First-principles data

gaseous SiFCl3⁺, doublet, cation of: trichlorofluorosilane by ωB97X-D3(BJ) => maximum Cl-Si-F angle 116 degrees